DFT results

| Formula | Case | Method | Remark | Average cation Bader charge in cation layer 1 from the surface (averaged over both surfaces) [e] | Average cation Bader charge in cation layer 2 from the surface (averaged over both surfaces) [e] | Average cation Bader charge in cation layer 3 from the surface (averaged over both surfaces) [e] |
|---|---|---|---|---|---|---|
| a free-standing (111) film of 5 cation layers cut from cubic (Fm-3m) HfO2 | at -1.5% biaxial strain, bare, held to its symmetry | r2SCAN+rVV10 | not checked against measurements; keeps its phase only while its symmetry is held | 2.68 | 2.70 | 2.70 |